First-principles data

Crystal, Case, Theory, Remark, Reaction threshold energy from thermochemistry at 0 K [eV]
the gas-phase dissociative electron attachment e⁻ + PH3 → PH2⁻ + H, -, B2GP-PLYP-D3(BJ)//ωB97X-D3(BJ), not checked against measurements, 2.28
gas-phase ion-pair formation e⁻ + C5Me5 → C9H12⁺ (SMILES CC1=C(C)C(C)=C(C)[C]1) + CH3⁻ + e⁻, parent molecule: pentamethylcyclopentadienyl radical, r2SCAN-D4//ωB97X-D3(BJ), not checked against measurements; a ground state's spin is unsure, 11.26
gas-phase dissociative ionization e⁻ + CoMe(CO)3 → CoMe(CO)2⁺ + CO + 2 e⁻, -, PBE0-D3(BJ)//ωB97X-D3(BJ), not checked against measurements; the double hybrid and the other functionals disagree; a ground state's spin is unsure, 8.72
the gas-phase dissociative electron attachment e⁻ + Htriaz → (CH3)2CHNHNNC(CH3)2 + H⁻, "parent molecule: 1,3-diisopropyltriazene", r2SCAN-D4//ωB97X-D3(BJ), not checked against measurements, 2.34
the gas-phase dissociative electron attachment e⁻ + Hf(OMe)3(SMe) → Hf(OMe)2(SMe)⁻ + OCH3, -, B2GP-PLYP-D3(BJ)//ωB97X-D3(BJ), not checked against measurements, 4.80
the gas-phase dissociative electron attachment e⁻ + Si(SiMe3)F3 → SiF3 + SiMe3⁻, -, r2SCAN-D4//ωB97X-D3(BJ), not checked against measurements, 2.79
gas-phase dissociative ionization e⁻ + GaCp → Ga + Cp⁺ + 2 e⁻, -, CCSD(T)//ωB97X-D3(BJ), not checked against measurements, 12.06
the gas-phase dissociative electron attachment e⁻ + HfF4(NHMe2) → HfF3(NHMe2) + F⁻, -, B2GP-PLYP-D3(BJ)//ωB97X-D3(BJ), not checked against measurements, 3.69
gas-phase ion-pair formation e⁻ + RhCp(C2Me2)(CO) → RhCp(CO)⁻ + MeC≡CMe⁺ + e⁻, C2Me2: 2-butyne, ωB97M-V//ωB97X-D3(BJ), not checked against measurements, 9.52
gas-phase dissociative electron attachment e⁻ + Sn(tBu)(NMe2)3 → Sn(tBu)(NMe2)2⁻ + NMe2, -, ωB97M-V//ωB97X-D3(BJ), not checked against measurements, 0.44
dissociative attachment process e + YHCl2 → Cl⁻ + YHCl in the gas phase, -, ωB97M-V//ωB97X-D3(BJ), not checked against measurements, 1.83
OAc⁻ formation from Mo(OAc)2 by gas-phase DEA with loss of neutral Mo(OAc), -, PBE0-D3(BJ)//ωB97X-D3(BJ), not checked against measurements, 2.26
CF3⁻ formation from ZnH(CF3) by gas-phase DEA with loss of neutral ZnH, -, r2SCAN-D4//ωB97X-D3(BJ), not checked against measurements, 1.41
gas-phase dissociative electron attachment e⁻ + SnCl3(NEtMe) → SnCl2(NEtMe)⁻ + Cl, -, ωB97M-V//ωB97X-D3(BJ), not checked against measurements, 0.22
electron-impact polar dissociation of BiF gas to F⁻ + Bi⁺, -, PBE0-D3(BJ)//ωB97X-D3(BJ), not checked against measurements; an atom's spin-orbit lowering may be too small, 8.00
the gas-phase dissociative electron attachment e⁻ + ScCl2(NHMe) → ScCl(NHMe) + Cl⁻, -, r2SCAN-D4//ωB97X-D3(BJ), not checked against measurements, 1.88
gas-phase ion-pair formation e⁻ + V(NMe2) → V⁺ + NMe2⁻ + e⁻, -, r2SCAN-D4//ωB97X-D3(BJ), not checked against measurements, 9.47
NH2⁻ formation from CoCl2(NH2) by gas-phase DEA with loss of neutral CoCl2, -, PBE0-D3(BJ)//ωB97X-D3(BJ), not checked against measurements, 0.95
dissociative attachment process e + ReF2 → F⁻ + ReF in the gas phase, -, ωB97M-V//ωB97X-D3(BJ), not checked against measurements; a ground state's spin is unsure, 1.78
gas-phase DEA pathway of Rh(CO)2(NO) with Rh(CO)2⁻ as the ionic fragment and NO as the neutral fragment, -, B2GP-PLYP-D3(BJ)//ωB97X-D3(BJ), not checked against measurements, -0.32
dissociative electron attachment to gas-phase Ge(NH2) giving NH2⁻ and Ge, -, r2SCAN-D4//ωB97X-D3(BJ), not checked against measurements; an atom's spin-orbit lowering may be too small, 3.08
electron-impact fragmentation of Mo(CO)5(PF3) gas into the positive ion Mo(CO)5⁺ and the negative ion PF3⁻, -, PBE0-D3(BJ)//ωB97X-D3(BJ), not checked against measurements, 10.16
gas-phase ion-pair formation e⁻ + Ni(CO)3(PMe3) → Ni(CO)2(PMe3)⁻ + CO⁺ + e⁻, -, r2SCAN-D4//ωB97X-D3(BJ), not checked against measurements; the double hybrid and the other functionals disagree, 14.74
the gas-phase ion-pair formation e⁻ + SnHMe → SnMe⁺ + H⁻ + e⁻, -, B2GP-PLYP-D3(BJ)//ωB97X-D3(BJ), not checked against measurements, 8.72